Within DFT (PBEsol), a (10-10)-oriented L11 PtCo surface [R-3m] (3.8 Å thick) is found to have a work function φ of 5.13 eV.
Within r2SCAN meta-GGA, Li4SiGeO6 [Cm] is found to have a hole conductivity effective mass (directional harmonic mean) of 2.589 m₀.
Within r2SCAN+rVV10, lead replacing titanium (site 2 of 2) in HfTi2CN2 [Imm2] (1/10 substitution) is found to have an average DOS within approximately ±0.4 eV of the Fermi level of 0.337 states/eV per atom.
Within DFT-LDA, phosphorus replacing sulfur (site 2 of 2) in SnTiS2Se2 [P3m1] (x_P = 25%) is found to have an average DOS within approximately ±0.4 eV of the Fermi level of 0.338 states/eV per atom.